DFT results

Compound, Symmetry, Theory, Computed E_gap [eV]
AlGaIn2N4, Cm, PBE0@PBE, 2.3